Simulation summary

CoCl2, sheet, +0.75% uniaxial strain along a shortest lattice vector / HSE03 / total magnetic moment per atom: 1.0 Bohr magnetons per atom
IrCu2Al6 [P2/m], at 8 GPa / DFT-PBEsol / volume per atom: 15 Å^3/atom
orthorhombic ordered Sn0.5Ge0.5 [No. 44], +2% uniaxial strain along [010] / vdW-DF-cx / calculated band gap E_g: 0.0 eV
rhombohedral LiInO2 (lithium indium oxide) [No. 166] / MACE-MPA-0 (machine-learned potential) (remark: without LO-TO splitting) / highest phonon wavenumber at q = 0 (without LO–TO splitting): 474 cm⁻¹
orthorhombic HgCdSeTe [No. 25] / PBE+D3(BJ) (remark: without LO-TO splitting) / highest phonon wavenumber at q = 0 (without LO–TO splitting): 181 cm⁻¹
monoclinic B5AlP4As2 [No. 8] / PBE+D3(BJ) / calculated lowest direct band-gap energy E_dir: 1.450 eV
monoclinic NaMgHBr2 [No. 10] / HSE06@PBE / calculated band gap E_g: 4.7 eV
rhombohedral SrAl2NbO6 [No. 155] / SevenNet-0 (machine-learned potential) / volume per atom: 11 Å^3/atom